| Formula | Case | Method | Remark | Result |
|---|---|---|---|---|
| a free-standing (100) film of 2 cation layers cut from antipolar orthorhombic (Pbca) HfO2 | indexed on a 10.0 × 5.2 × 5.0 Å cell, bare | one-shot HSE06 on r²SCAN+rVV10 orbitals and geometries | this method missed its lab check; the k-mesh can miss a band edge | average bulk-referenced IP of the two surfaces 8.30 eV |
| substrate-free Hf0.5Zr0.5O2 film with a thickness of 5 cation layers, cut parallel to the (111) plane of the polar Pca21 crystal | polar axis along c, alternating Hf and Zr planes, 4 HF adsorbed per 45 Å² surface cell on each side | one-shot HSE06 on r²SCAN+rVV10 orbitals and geometries | this method missed its lab check; some molecules are loosely bound and turn easily; sensitive to the arrangement of H; the k-mesh can miss a band edge | depth of the bulk valence band maximum below the vacuum level of the positive polar face 6.41 eV; ionisation energy from the bulk band edge (polarisation's negative face) 9.65 eV |
| free-standing (111) slab of cubic (Fm-3m) ZrO2 with 5 cation layers | no adsorbates, symmetry imposed | one-shot HSE06 on r²SCAN+rVV10 orbitals and geometries | not checked against measurements; keeps its phase only while its symmetry is held; the k-mesh can miss a band edge | ionization energy averaged over both surfaces 7.92 eV; χ (mean of both faces) 2.67 eV; theoretical energy band gap (counting any surface states) 5.25 eV |